Computed values

Task: estimate the PBE result for tetragonal Ti₅C₂N₃ (space group I4/mmm, #139) (ε_[001] = -1.5%, uniaxial).
Answer: lattice constant a 3.035 Å, lattice constant c 21.10 Å, density 5.218 g/cm³, mean distance to the nearest neighbour 2.103 Å, shortest distance from C to its first shell of neighbours 2.091 Å and longest distance from C to its first shell of neighbours 2.146 Å

Task: estimate the PBEsol result for orthorhombic NbTiO₄ (space group Cmmm, #65).
Answer: lattice constant a 6.619 Å, lattice constant b 6.750 Å, lattice constant c 2.957 Å, density 5.148 g/cm³ and mean distance to the nearest neighbour 1.984 Å